DFT results

With transition-state theory on optB88-vdW//r²SCAN+rVV10 (no better than guessing on published processes), we obtain for the initial uptake of tricarbonyl(1,3-cyclohexadiene)ruthenium after the inhibitor pyridine (100 Pa; a layer with a one-molecule gap in each cell wherever it stays) on bare TiN(100) versus amorphous Si3N4 with 4.3 NH2 and 4.3 NH per nm² (precursor at 10 Pa) (remark: r2SCAN+rVV10 missed its lab check on sticking probabilities; first steps on ideal surfaces, not a film's selectivity; one patch of a glass that a learned potential made; the limits are for a further step that takes 1 s or no time; the slab has a lower form; this approach missed its lab check on selectivity; uptake on TiN(100) may be too low) a lower bound on log10 of the TiN(100):Si<sub>3</sub>N<sub>4</sub> uptake-rate ratio at 150 °C of -6.5, a lower bound on log10 of the TiN(100):Si<sub>3</sub>N<sub>4</sub> uptake-rate ratio at 250 °C of -8.1, a lower bound on log10 of the TiN(100):Si<sub>3</sub>N<sub>4</sub> uptake-rate ratio at 350 °C of -9.1, a log10(r_TiN(100)/r_Si<sub>3</sub>N<sub>4</sub>) upper bound (150 °C) of -4.6, a log10(r_TiN(100)/r_Si<sub>3</sub>N<sub>4</sub>) upper bound (250 °C) of -4.1 and a log10(r_TiN(100)/r_Si<sub>3</sub>N<sub>4</sub>) upper bound (350 °C) of -3.8.